Calculated properties

According to PET-MAD-S 1.6 (machine-learned potential), 3C-SiC(110) (F-43m) (6.2 Å slab, dangling bonds saturated with H) has a surface energy referenced to the bulk and molecular H2 of 0.074 J/m².
At the PET-OMat-S (machine-learned potential) level, the (11-20) surface of wurtzite SnC (P63mc) (7.1 Å film, hydrogen-capped) shows a surface energy referenced to the bulk and molecular H2 of -0.300 J/m².
According to AM05, the (111) facet of diamond (C) (10.3 Å slab, dangling bonds saturated with H) (remark: doubtful: it includes the strain energy of another functional's geometry) has a surface energy referenced to the bulk and molecular H2 of -0.772 J/m².
At the PBE level, diamond-cubic Ge(110) (Fd-3m) (10.1 Å slab, dangling bonds saturated with H) shows a surface energy referenced to the bulk and molecular H2 of 0.252 J/m².
At the PBEsol level, Si3Ge2Sn(11-20) (P3m1) (4.0 Å slab, dangling bonds saturated with H) shows a surface energy referenced to the bulk and molecular H2 of 0.218 J/m².
At the PBE level, R8 Si(10-11) (R-3) (5.8 Å slab, dangling bonds saturated with H) shows a surface energy referenced to the bulk and molecular H2 of 0.104 J/m².
According to PBE, ordered Sn0.25Si0.75(100) (Pmma) (6.0 Å slab, dangling bonds saturated with H) has a surface energy referenced to the bulk and molecular H2 of 0.129 J/m².
According to PET-OMat-S+D3(BJ) (machine-learned potential), ordered Sn0.5Ge0.25Si0.25(11-20) (R3m) (6.4 Å slab, dangling bonds saturated with H) has a surface energy referenced to the bulk and molecular H2 of 0.414 J/m².
At the MACE-MPA-0 (machine-learned potential) level, ordered Si0.5Ge0.25Sn0.25(11-20) (P3m1) (8.2 Å slab, dangling bonds saturated with H) shows a surface energy referenced to the bulk and molecular H2 of 0.175 J/m².
At the RPBE level, the (11-20) surface of Ge5Si (P3m1) (8.1 Å film, hydrogen-capped) (remark: doubtful: it includes the strain energy of another functional's geometry) shows a surface energy referenced to the bulk and molecular H2 of 0.297 J/m².
At the LDA level, SnSi2Ge3(100) (I-4m2) (8.1 Å slab, dangling bonds saturated with H) (remark: doubtful: it includes the strain energy of another functional's geometry) shows a surface energy referenced to the bulk and molecular H2 of 0.108 J/m².
At the PBE+D3(BJ) level, ordered Sn0.5Ge0.5(0001) (R-3m) (14.1 Å slab, dangling bonds saturated with H) (remark: doubtful: it includes the strain energy of another functional's geometry) shows a surface energy referenced to the bulk and molecular H2 of 0.594 J/m².
At the PBEsol level, Ge5Sn(11-20) (P3m1) (6.2 Å slab, dangling bonds saturated with H) shows a surface energy referenced to the bulk and molecular H2 of 0.349 J/m².
At the PBE level, ordered Sn0.25Si0.25Ge0.5(100) (C2/m) (6.8 Å slab, dangling bonds saturated with H) shows a surface energy referenced to the bulk and molecular H2 of 0.249 J/m².
According to PW91, SnGeSi4(010) (Imm2) (4.0 Å slab, dangling bonds saturated with H) (remark: doubtful: it includes the strain energy of another functional's geometry) has a surface energy referenced to the bulk and molecular H2 of 0.073 J/m².
At the LDA level, ordered Sn0.5Si0.5(100) (Pmma) (4.3 Å slab, dangling bonds saturated with H) shows a surface energy referenced to the bulk and molecular H2 of 0.110 J/m².
At the PBE level, GeSi5(100) (Imm2) (5.8 Å slab, dangling bonds saturated with H) shows a surface energy referenced to the bulk and molecular H2 of 0.134 J/m².
According to MACE-MPA-0 (machine-learned potential), wurtzite Si0.5Ge0.5(10-10) (10.2 Å slab, dangling bonds saturated with H) has a surface energy referenced to the bulk and molecular H2 of 0.142 J/m².
At the PET-MAD-S 1.6 (machine-learned potential) level, the (11-20) surface of SiGe3 (R3m) (8.0 Å film, hydrogen-capped) shows a surface energy referenced to the bulk and molecular H2 of 0.376 J/m².
At the MACE-MPA-0 (machine-learned potential) level, the (100) surface of SnGeSi (Imm2) (8.2 Å film, hydrogen-capped) shows a surface energy referenced to the bulk and molecular H2 of 0.174 J/m².
At the vdW-DF-cx level, ordered Ge0.25Si0.75(001) (C2/m) (20.0 Å slab, dangling bonds saturated with H) (remark: doubtful: it includes the strain energy of another functional's geometry) shows a surface energy referenced to the bulk and molecular H2 of 0.726 J/m².
According to SevenNet-0 (machine-learned potential), α-Sn(311) (11.8 Å slab, dangling bonds saturated with H) has a surface energy referenced to the bulk and molecular H2 of 0.551 J/m².
At the r2SCAN+rVV10 level, Si5C(100) (I-4m2) (3.6 Å slab, dangling bonds saturated with H) shows a surface energy referenced to the bulk and molecular H2 of -0.088 J/m².
At the PET-OMat-S (machine-learned potential) level, the (010) surface of SnSi5 (Imm2) (17.8 Å film, hydrogen-capped) shows a surface energy referenced to the bulk and molecular H2 of 0.092 J/m².